First-principles data

According to r²SCAN, Ca5Se4Te (space group I4/m) (-3% biaxial strain in the (001) plane) has a volume of 26.1 Å³ per atom.